cubic CeO2, +1.5% biaxial strain in the (001) plane; DFT (PBEsol) (remark: doubtful); CBM effective mass: 3.28 m₀
rhombohedral Al2SeS in R3m, #160; DFT-LDA; CBM effective mass: 0.42 m₀